CoVO4 (Cmmm) by SevenNet-0 (machine-learned potential) => bulk modulus B 108 GPa
Sc₃AlO₆ (R3, No. 146) by SevenNet-0 (machine-learned potential) => bulk modulus B 181 GPa